harmonic transition-state theory on rev-vdW-DF2 run on reaction Mo(N(CH3)2)2N* → Mo(N(CH3)2)2* + N* on Mo/N-terminated β-Mo2N(001) (remark: this method missed its lab check on barriers) finished: decadic logarithm of the forward rate coefficient in s⁻¹ at 200 °C = -2.8, decadic logarithm of the forward rate coefficient in s⁻¹ at 300 °C = 0.1, decadic logarithm of the forward rate coefficient in s⁻¹ at 400 °C = 2.0, log10 of the reverse rate constant in s⁻¹ at 300 °C, per site at unit coverages = 1.3
harmonic transition-state theory on RPBE//rev-vdW-DF2 run on the reaction Ni(acac)2* → Ni(acac)* + acac* on Al-terminated NiAl(100), acac: acetylacetonate finished: decadic logarithm of the forward rate coefficient in s⁻¹ at 200 °C = 9.2, decadic logarithm of the forward rate coefficient in s⁻¹ at 300 °C = 9.8, decadic logarithm of the forward rate coefficient in s⁻¹ at 400 °C = 10.3, log10 of the reverse rate constant in s⁻¹ at 300 °C, per site at unit coverages = 2.0, log10 of the reaction probability per incident gas molecule at 300 °C = 0.0
harmonic transition-state theory on RPBE//rev-vdW-DF2 run on the reaction BH2OC(CH3)(CHC(CH3)(O))* → acac* + BH2* on Mo(111), acac: acetylacetonate (remark: a lower, chelated state may have been missed) finished: decadic logarithm of the forward rate coefficient in s⁻¹ at 200 °C = 10.2, decadic logarithm of the forward rate coefficient in s⁻¹ at 300 °C = 10.7, decadic logarithm of the forward rate coefficient in s⁻¹ at 400 °C = 11.0
harmonic transition-state theory on RPBE//rev-vdW-DF2 run on reaction SiHCl3* → SiCl3* + H* on Si-terminated tetragonal WSi2(112) precovered with 9.6 CO per nm², slab cell with a surface area of 1.24 nm² (remark: the surface itself rearranges; the layer rearranges into a lower form than its reference; the layer has a lower arrangement that the search missed; the barrier may be far too high, as the path may not begin at the reactant's lowest pose; the saddle has no imaginary mode on a rigid slab; a structure isn't fully relaxed; counts from the reactant's rearranged layer; the top may be too high, as its layer is in a higher form than the reactant's; the search may have missed a lower arrangement of the layer; may include a further rebuilding of the surface; the layer is metastable; the saddle is mainly another motion than the bond's breaking; may be too fast, as any rise to the separated fragments isn't counted; the reactant is unbound in this method, so this means little) finished: decadic logarithm of the forward rate coefficient in s⁻¹ at 200 °C = -5.2, decadic logarithm of the forward rate coefficient in s⁻¹ at 300 °C = -2.2, decadic logarithm of the forward rate coefficient in s⁻¹ at 400 °C = 0.0
harmonic transition-state theory on RPBE//rev-vdW-DF2 run on SiH2I* → SiH2* + I* on the Si-terminated Mo5Si3(110) surface finished: decadic logarithm of the forward rate coefficient in s⁻¹ at 200 °C = 6.8, decadic logarithm of the forward rate coefficient in s⁻¹ at 300 °C = 7.8, decadic logarithm of the forward rate coefficient in s⁻¹ at 400 °C = 8.5, log10 of the reverse rate constant in s⁻¹ at 300 °C, per site at unit coverages = 4.6
harmonic transition-state theory on RPBE//rev-vdW-DF2 run on reaction Ru(C2H5)Cp(CO)2* → Ru(C2H5)Cp(CO)* + CO* on Ru(0001) precovered with 10.1 O per nm², slab cell with a surface area of 1.59 nm² (remark: may be too fast, as any rise to the separated fragments isn't counted; the reactant is unbound in this method, so this means little) finished: decadic logarithm of the forward rate coefficient in s⁻¹ at 200 °C = 11.0, decadic logarithm of the forward rate coefficient in s⁻¹ at 300 °C = 11.3, decadic logarithm of the forward rate coefficient in s⁻¹ at 400 °C = 11.5
harmonic transition-state theory on rev-vdW-DF2 run on reaction Rh(cyclo[CCH2CH2CHCHCH2CH2CH])(Cp)* → Rh(Cp)* + cyclo[CCH2CH2CHCHCH2CH2CH]* on Rh(100) (remark: this method missed its lab check on barriers; an adsorbate's ring lies on the surface, and has nearly left its metal; the barrier may be too low, as DFT didn't follow the whole path; the barrier may be far too high, as the path may not begin at the reactant's lowest pose) finished: decadic logarithm of the forward rate coefficient in s⁻¹ at 200 °C = 4.0, decadic logarithm of the forward rate coefficient in s⁻¹ at 300 °C = 5.6, decadic logarithm of the forward rate coefficient in s⁻¹ at 400 °C = 6.8
harmonic transition-state theory on rev-vdW-DF2 run on step CH3OH* → CH3* + OH* on the θ phase of CuAl2, (101) facet, Al/Cu-terminated (remark: this method missed its lab check on barriers) finished: decadic logarithm of the forward rate coefficient in s⁻¹ at 200 °C = 1.5, decadic logarithm of the forward rate coefficient in s⁻¹ at 300 °C = 3.5, decadic logarithm of the forward rate coefficient in s⁻¹ at 400 °C = 4.9, log10 of the reverse rate constant in s⁻¹ at 300 °C, per site at unit coverages = -9.5, log10 of the reaction probability per incident gas molecule at 300 °C = -6.5